formula; symmetry; system; functional; separation of the boron–arsenic neighbours most extended by the load at 27.5% applied tensile strain [Å]; separation of the boron–arsenic neighbours most extended by the load at 30% applied tensile strain [Å]; separation of the boron–arsenic neighbours most extended by the load at 32.5% applied tensile strain [Å]; separation of the boron–arsenic neighbours most extended by the load at 35% applied tensile strain [Å]; separation of the boron–arsenic neighbours most extended by the load at 37.5% applied tensile strain [Å]
cubic boron arsenide; F-43m, no. 216; relaxed [100] tensile loading at a fixed hydrostatic pressure of 4 GPa, with the pressurized crystal as the stress and strain reference; r2SCAN meta-GGA; 2.236; 2.255; 2.272; 2.290; 2.302